First-principles data

HfZr2Co3Zn3In3 (space group Imm2)
functional: DFT-r2SCAN
remark: doubtful: the gap is so narrow that the bands may be crossed or inverted
calculated band-gap energy: 0.0 eV